Calculated properties

KTb(C₂O₄)(SO₄)·H₂O (P2₁/c)
functional: HSE06
remark: 4f levels left out
calculated min. direct gap: 5.06 eV

Hf1 Ir1 Sc1 (Pnma)
functional: r2SCAN
plasma frequency ωp: 2.79 eV
Fermi-surface rms average of vF: 2.57 ×10⁵ m/s
resistivity–mean free path product (ρλ): 17.3 ×10⁻¹⁶ Ω m²
plasma frequency along the direction where it is lowest: 2.15 eV
largest intraband plasma frequency: 3.50 eV
product of resistivity and electron mean free path along the most favourable axis: 11.5 ×10⁻¹⁶ Ω m²

H1 Li1 O8 P2 V1 (P2₁)
functional: r2SCAN+U shifted to the HSE06 gap
calculated onset–gap separation (E_onset − E_gap): 0.24 eV
lowest photon energy with direct absorption coefficient α_dir ≥ 10 μm⁻¹: 3.94 eV
absorption coefficient at 589 nm from direct transitions: 0.00 per μm
maximum theoretical PV efficiency for a 0.5-micrometer-thick absorber (direct absorption only): 4.7 %

Ba1 F8 K2 Pb1 (P2/m)
functional: r2SCAN shifted to the HSE06 gap
lowest photon energy with direct absorption coefficient α_dir ≥ 1 μm⁻¹: 4.50 eV
calculated onset–gap separation (E_onset − E_gap): 0.47 eV
lowest photon energy with direct absorption coefficient α_dir ≥ 10 μm⁻¹: 5.90 eV
absorption coefficient at 589 nm from direct transitions: 0.00 per μm
maximum theoretical PV efficiency for a 0.5-micrometer-thick absorber (direct absorption only): 0.0 %